DFT results

[HSE06] SrTe2 [I4/mcm, No. 140], (1 0 0)-oriented surface, 3.5 Å thin film: electron affinity = 3.45 eV
[HISS] Mg3Y3CuZn2 [P-62m, No. 189], (10-10)-oriented surface, 19.2 Å thin film: electronic DOS in a window of about ±0.2 eV centered on the Fermi energy = 0.673 states/eV per atom
[PBEsol] cubic AlN [F-43m, No. 216]: polycrystalline shear modulus in the Voigt-Reuss-Hill approximation = 118.8 GPa, Young's modulus (Voigt–Reuss–Hill average) = 297.5 GPa, elastic constant C11 = 286.1 GPa, elastic constant C12 = 157.4 GPa, elastic constant C44 = 178.9 GPa, Voigt-Reuss-Hill Poisson ratio ν_VRH = 0.253 [experiment: AlN (P63mc): shear modulus 127 GPa (typical polycrystalline ceramic, density 3.23 g/cm3), Young's modulus 310 GPa (ceramic, 99.8% pure), Poisson's ratio 0.25 (ceramic, 298 K)]
[MACE-MPA-0 (machine-learned potential)] Ti5Ge3O [P6_3/mcm, No. 193], neutral germanium vacancy, 36-atom cell, chemical potentials of the pure elements: formation enthalpy = 3.09 eV
[r2SCAN+D3(BJ)] Ta2Sn3S2Se8 [P3m1, No. 156], nitrogen replacing sulfur (next to 3 Ta), substitution level 1/6: unit-cell parameter a = 3.671 Å, c-axis lattice parameter = 30.79 Å, mean dopant-site bond length (CN = 3) = 2.014 Å, change in average atomic volume = -0.079 %
[PBEsol] Mg3SSe2 [Cc, No. 9]: total (electronic + ionic) dielectric constant = 7.1
[vdW-DF2] Ca3PBr3 [Pm-3m]: formation enthalpy = -2.16 eV per atom
[PBEsol] AgAuS2 [C2/m] (remark: doubtful: it relaxed to a cell whose proportions differ from the given one's by over 8%): electronic DOS in a window of about ±0.4 eV centered on the Fermi energy = 0.168 states/eV per atom
[HSE06] InGaAl3P5 [Cm, No. 8], neutral phosphorus vacancy (site 4 of 5), 30-atom supercell (remark: doubtful: a hybrid seldom loses a moment, so this one has probably kept a false state from its start): computed widest gap in the density of states around EF = 0.779 eV, computed HOMO-LUMO gap = 0.000 eV, net spin magnetisation per cell = 0.000 Bohr magnetons, largest local magnetic moment (spin contribution) = 0.056 Bohr magnetons
[optB88-vdW] MgIn2Ga [I-4m2, No. 119], (1 1 0)-oriented surface, 6.6 Å thin film: electronic DOS in a window of about ±0.2 eV centered on the Fermi energy = 0.447 states/eV per atom
[HSEsol] CoPdNi4 [P3m1, No. 156], (11-20)-oriented surface, 6.3 Å thin film (remark: doubtful: the run may have ended in a false, metastable or unconverged electronic or spin state): WF = 4.32 eV
[r2SCAN] KNa2LaI6 [R3]: B0 = 13 GPa
[LDA] LaGa2Ge2 [P-3m1, No. 164], (11-20)-oriented surface, 6.6 Å thin film: electronic DOS in a window of about ±0.2 eV centered on the Fermi energy = 0.305 states/eV per atom
[r2SCAN+SOC] Sc2Au3Ag [P4mm, No. 99], (1 1 0)-oriented surface, 7.4 Å thin film (remark: doubtful: it includes the strain energy of another functional's geometry): surface energy γ = 1.21 J m-2
[MACE-MPA-0 (machine-learned potential)] Sc5As4Se [Immm]: polycrystalline shear modulus in the Voigt-Reuss-Hill approximation = 58.41 GPa, Young's modulus (Voigt–Reuss–Hill average) = 140.9 GPa, Voigt-Reuss-Hill Poisson ratio ν_VRH = 0.206, longitudinal sound speed in the polycrystalline material = 5.700 km/s, polycrystalline transverse sound velocity = 3.467 km/s, θD from elastic constants = 415.8 K
[mBEEF] Ta2NbWS8 [P-6m2], neutral S vacancy (site 3 of 4), 36-atom cell: electronic DOS in a window of about ±0.4 eV centered on the Fermi energy = 0.445 states/eV per atom
[PBEsol] Pd9Cu2Bi [P4/mmm]: electronic DOS in a window of about ±0.4 eV centered on the Fermi energy = 0.845 states/eV per atom
[r2SCAN] InGaAsSb [Cm, No. 8]: unit-cell parameter a = 16.11 Å, b = 4.301 Å, c-axis lattice parameter = 10.32 Å
[HSE06] AuGaS2 [R-3m, No. 166], (11-20)-oriented surface, 5.4 Å thin film (remark: doubtful: the cell's symmetry or starting geometry may have kept it from a lower structure): electron affinity = 4.23 eV
[AM05] Ca2Ir5B4 [Fmmm], Ni substituting for Ir (site 3 of 3), 1 in 15: electronic DOS in a window of about ±0.4 eV centered on the Fermi energy = 0.296 states/eV per atom
[PBEsol] ZrMnIrSi [F-43m, No. 216]: volume per atom = 14.1 A^3/atom
[PBEsol] Ba5Sr4Ca4 [P-1, No. 2], neutral interstitial barium, 26-atom cell, chemical potentials of the pure elements (remark: doubtful: the cells may differ in a second way, such as a distortion that only some of them made, so their differences needn't come from the stated change): formation enthalpy = 0.59 eV
[PBEsol] RhGaSb [F-43m], Al substituting for Sb, 1 in 8: electronic DOS in a window of about ±0.4 eV centered on the Fermi energy = 0.448 states/eV per atom
[EAM (force field)] TiW5PtAl [Pmm2, No. 25]: θD from elastic constants = 348.4 K